Calculated properties

Task: estimate the r2SCAN+rVV10 result for the reaction Al-O-H* + SiH(NMe2)3 → Al-O-SiH(NMe2)2* + HNMe2 (next cycle's ligand exchange; following O-H* + AlMe3 → O-AlMe2* + CH4 and then O-AlMe2* + H2O → O-AlMe(OH)* + CH4 and then O-AlMe(OH)* + H2O → O-Al(OH)2* + CH4; the grafted Al is bonded to one O and one OH of the surface) on α-cristobalite SiO2(101) with a single-silanol density of 4.9 nm⁻² (1.63 nm² surface cell) (remark: the saddle covers only part of the step; the starting surface has a lower form).
Answer: transition-state ν_imag (lower bound) 353 cm-1

Q: What does optB88-vdW//rev-vdW-DF2 give for IrCl(CO)3 adsorbed on Si-terminated IrSi(011) (axes b < a < c) precovered with 7.6 I per nm² (1.57 nm² surface supercell) (remark: a rough estimate, and no saddle)?
A: The energy required to push the molecule through the adsorbed layer, relative to the gas is 1.69 eV.

Task: estimate the r2SCAN on r2SCAN+rVV10 geometries result for the reaction Si-O + CH3OH → Si-OCH3 + H-O of one molecule with one Si-O bond in a-SiOCN (11 at.% H, Si40O40N18C10H14 supercell) (single 1.63 Å bond picked for low TS energy, attacked Si 4-fold coordinated by O, leaving O 2-fold coordinated by Si, bond angle at that O 156°) (remark: not checked against measurements; the glass is a bond-switching model).
Answer: initial-state energy (molecule next to the bond) referenced to the free gas and the bare glass -0.45 eV

Task: estimate the RPBE result for Ta diffusion along the coincident-site Ru(0001)/TiN(111) heterointerface (N-terminated TiN) (16:13 surface unit cells, twist angle 13.9°, in-plane strain in TiN of 0.3% and 0.3%) (remark: the same calculation in r2SCAN missed its lab check; an idealized interface).
Answer: Ta–V pair migration energy along [2-1-10] (Ru sites) 2.52 eV and Ta–V pair migration energy along [01-10] (Ru sites) 2.52 eV

Q: What does DFT-r2SCAN give for an In atom (bonded to 6 O; 3.59 Å from the defect) at interstitial H (charge -1; as a hydroxyl; nearest metals Ga at 2.5 Å, Zn at 2.7 Å, In at 2.7 Å, Ga at 3.0 Å and In at 3.0 Å) in amorphous InGaZnO_x (In/Ga/Zn molar ratio 1/4/1) (remark: such values missed their lab check, which had only other elements; a learned potential made the glass; it may ionize in a larger cell; metals trap two of the electrons, and in HSE06 such forms are almost never as stable as charge +1; includes a lasting rearrangement of the glass)?
A: The C_Q(¹¹⁵In) is 264 MHz and the η (EFG) is 0.70.

Q: What does r2SCAN ΔSCF on r2SCAN+rVV10 geometries give for a Si atom (bonded to 3 Cl and Si) of intact adsorbed Si2Cl6 on (-111)-oriented monoclinic ZrO2 after surface hydroxylation (4.5 × 10¹⁴ OH/cm² in bridging sites) (at a coverage of 0.75/nm²) (remark: not checked against measurements; partly dissociated, with a bond stretched by over 18%; a bond of the surface opens)?
A: The Si 2p3/2 XPS chemical shift referenced to the Si atom bonded to Si and 3 Cl in the free Si2Cl6 molecule is -2.50 eV, the initial-state contribution to the Si 2p3/2 core-level shift relative to Si bonded to 3 Cl and Si in gas-phase Si2Cl6 is -1.50 eV and the Si 2p3/2 final-state shift vs. Si with 3 Cl and one Si as nearest neighbors in Si2Cl6 vapor is -1.00 eV.

Task: estimate the rev-vdW-DF2 result for an ordered monolayer of the phosphonic acid C8H19O3P (R-PO(OH)2 → RPO3H* + H*, R = octyl, H* on a surface anion) on bare tetragonal SrTiO3(001), SrO-ended (grafting density 2.2 molecules/nm², 2 per simulation cell) (remark: this kind of calculation missed its lab check; such tilts were far too large; protons moved, so the layer isn't quite the equation's product; includes a rearrangement of the surface).
Answer: mean θ_tilt (tail axis to surface normal) 78 degrees

Task: estimate the RPBE//r2SCAN+rVV10 result for the reaction H2S(g) → S(surface) + H2(g) on S-adsorbed TiN(100) (θ = 11.2 S/nm², initially adsorbate-free surface) (surface unit cell of 0.71 nm²) (remark: not checked against measurements; a rebuilt layer, which a real surface needn't reach).
Answer: average reaction energy from zero to this coverage 0.10 eV

Q: What does PBEsol on r2SCAN geometries give for one impact of a neutral 15 eV Ar atom on silicon (100) (clean p(2×2) buckled-dimer starting surface, added fluorine coverage 13.5 nm⁻²) (incident along the surface normal, impact point 0.1 Å from the centre of the widest gap among the topmost atoms, path 1.44 Å from F at 0.5 Å below the top and 0.89 Å from Si at 3.5 Å below the top, substrate at 0 K, snapshot at maximum force on the projectile) (remark: not checked against measurements; one trajectory, not a mean)?
A: The potential energy relative to the slab at rest and the projectile at infinity is 8.88 eV.

Q: What does DFT-r2SCAN give for the N-vacancy pair (N_i–V_Ca) in Al-Ca compound Al4Ca (I4/mmm) (remark: not checked against measurements; probably only metastable against splitting into two defects)?
A: The formation energy relative to the most stable N site in the extreme Al-rich limit, where a native defect has zero formation energy is 0.21 eV, the formation energy relative to the most stable N site in the extreme Ca-rich limit, where a native defect has zero formation energy is 3.13 eV and the formation energy relative to the most stable N site, at the midpoint of the chemical potential range is 1.65 eV.

Q: What does PBE0-D3(BJ) on a saddle from the learned potential OrbMol-v2 give for the homogeneous gas-phase protolytic reaction between PtCl2(CO)2 and CH3SH producing Pt(CH3S)Cl(CO)2 and HCl (remark: not checked against measurements; DFT didn't confirm this saddle)?
A: The E_el(TS) − ΣE_el(isolated reactants) for the singlet path is 29.7 kJ mol⁻¹.

Q: What does r2SCAN ΔSCF on r2SCAN+rVV10 geometries give for a surface Al atom (bonded to 2 Al, and to 2 F and N of the adsorbate; 1.4 Å above the adsorbate-free surface's top heavy atom) beside reacted NF3 (split into N (on Al) and 3 × F (on Al)) on bare (111)-oriented aluminum surface (at a coverage of 0.91/nm²) (remark: its lab check passed, but had no case like this; other products may be lower)?
A: The Al 2p3/2 binding energy (referenced to the Fermi level, calibrated to one measured line) is 73.76 eV, the XPS chemical shift of Al 2p3/2 from the substrate component is 1.11 eV, the initial-state contribution to the substrate-referenced aluminum 2p3/2 binding-energy shift is 0.20 eV and the core-hole screening contribution to the Al 2p3/2 BE shift relative to the substrate signal is 0.91 eV.